Formula & Symmetry & System & Functional & Remark & Result \\
\hline
tetragonal HfSiO₄ & I4₁/amd & (N_O + Si_Hf) complex, in its lowest form at each charge & r²SCAN & the supercell may bias an open shell's anisotropy; not checked against measurements & strain derivative of the formation energy in charge state 0 under tensile biaxial strain in the (001) plane 408 meV/%; rate of change of the formation energy with uniaxial-stress tensile strain along [100], q = 0, lowest value over orientations 167 meV/%; strain derivative of the defect formation energy for uniaxial stress along [100] (tensile strain positive), charge state 0, maximum over defect orientations 220 meV/% \\
surface reaction SiH₃Cl(a) → SiH₃(a) + Cl(a) on the Si termination of Mo₃Si(110) in the presence of 8.9 preadsorbed Si atoms per nm² & - & 1.35 nm² cell & RPBE//rev-vdW-DF2 & the reactant is unbound in this method, so this means little & activation barrier relative to the adsorbed reactant 0.61 eV \\
gas-phase conversion of ZnH(C₂H₅) to ZnH₂ via protonolysis by H₂ with release of C₂H₆ & - & - & transition-state theory with Eckart tunneling on PBE0-D3(BJ)//ωB97X-D3(BJ) & the same calculation in ωB97M-V missed its lab check on rates & log₁₀[k∞(100 °C)/(cm³ molec⁻¹ s⁻¹)] -31.8; log₁₀[k∞(200 °C)/(cm³ molec⁻¹ s⁻¹)] -27.7; log₁₀[k∞(300 °C)/(cm³ molec⁻¹ s⁻¹)] -25.0; log₁₀[k∞(400 °C)/(cm³ molec⁻¹ s⁻¹)] -23.0 \\
cubic Ga₃AlP₄ & P-43m & Nb_Ga, an ordered alloy & r2SCAN with HSE06 band edges & a charge may not be stable & upper limit of the stable charge-state range 2 e; lower limit of the stable charge states -1 e \\